Calculated properties

Au (space group Im-3m), Cr substituting for Au, 12.5% Cr
functional: WC
electronic density of states near the Fermi level (within about 0.4 eV): 0.377 states/eV per atom
near-E$_{F}$ spin polarization: 37.55 %
net spin magnetisation per cell: 4.195 Bohr magnetons
maximum atom-resolved spin moment: 3.676 Bohr magnetons

MgRhSb (space group No. 216)
functional: PBEsol
bulk modulus K: 107 GPa